Computed values

crystal  space group  system  theory  voltage for one added Ca atom [V]  volume that one added Ca atom takes up [Å³]  change of the cell's net moment with one Ca atom added [μB]
Sc5S7  C2/m  interstitial calcium (Ca_i)  r²SCAN  -0.48  25.3  1.67